Calculated properties

With DFT-r2SCAN, we obtain for trigonal SrCu₂GeS₄ (space group P3₂21, trigonal) a cell length a of 6.139 Å and a c-axis lattice parameter of 15.21 Å. Calculations on a Te substitutional on As (Te_As) in a sheet of GeAsSe (1 out of 12) with DFT-PBEsol yield an E_vac − E_F of 4.1 eV.